Computed values

Q: What does PET-OMAD-S (machine-learned potential) give for Na<sub>2</sub>HgGeSe<sub>4</sub> in #121?
A: The bulk modulus is 28 GPa.

Q: What does DFT-PBEsol give for BeCd<sub>3</sub>ZnTe<sub>5</sub> in #160?
A: The bulk modulus is 45 GPa.

Q: What does DFT-r2SCAN give for In<sub>4</sub>BPSb<sub>4</sub> in #160?
A: The bulk modulus is 52 GPa.

Q: What does DFT-PBEsol give for Ta3Nb2CN4 in P-6m2?
A: The bulk modulus is 339 GPa.

Task: estimate the PET-OMat-S (machine-learned potential) result for LiCuSc<sub>2</sub>Se<sub>4</sub> in #121.
Answer: bulk modulus 44 GPa

Q: What does PET-OMat-S (machine-learned potential) give for TaTiHf<sub>2</sub>Nb<sub>2</sub>Si<sub>4</sub> in #10?
A: The bulk modulus is 168 GPa.

Task: estimate the DFT-HSE06 result for SrScAs in #129.
Answer: bulk modulus 24 GPa

Task: estimate the PET-MAD-S 1.6 (machine-learned potential) result for Al<sub>6</sub>NP<sub>5</sub> in #156.
Answer: bulk modulus 91 GPa

Task: estimate the PET-OMat-S (machine-learned potential) result for Sr<sub>2</sub>Mg<sub>2</sub>Pd<sub>2</sub>Sn<sub>3</sub>Ge in #5.
Answer: bulk modulus 51 GPa

Q: What does PET-OMAD-S (machine-learned potential) give for Cd2Zn4SeTe5 in P3m1?
A: The bulk modulus is 46 GPa.

Task: estimate the DFT-PBEsol result for gallium monoarsenide in #194.
Answer: bulk modulus 80 GPa
Measurements on GaAs (cubic, F-43m) find a bulk modulus of 75 GPa.

Task: estimate the DFT-HSE06 result for ZrVSb in #139.
Answer: bulk modulus 142 GPa